Computed values

r²SCAN shifted to the HSE06 gap run on orthorhombic CsKBeH4 (space group #63) finished: refractive index n along [100] at λ = 589 nm = 1.64, refractive index nb at 589 nm = 1.64, nc(589 nm) = 1.67
r²SCAN run on Pt3Cu3Zn2 (space group Pmmm) finished: E_f = -0.37 eV per atom
r²SCAN run on tetragonal BaMg9Al2 (space group #141) finished: Ba 5d PDOS at EF (states/eV/Ba atom) = 1.09, Al 3p PDOS at EF (states/eV/Al atom) = 0.33
HSE run on Na3Ce2VSe6 (space group C2/m) finished: calculated minimum direct band gap = 1.79 eV